DFT results

When In₃AlAsSb₃ (R3m) is calculated with HISS, the electron effective mass m* is 0.06 m_0.

We ran r2SCAN on TiRh₂Ga (I4/mmm) and found that its cell volume per atom is 14 A^3/atom.